We ran HSE06 on Cs₂BaCd₂Se₄ (space group C2/m) and found that its theoretical energy gap is 2.4 eV.
When Mo₂Co (space group I4/mcm) (uniaxial strain ε = -1.5% along [110]) is calculated with BLYP, the theoretical energy gap is 0.0 eV.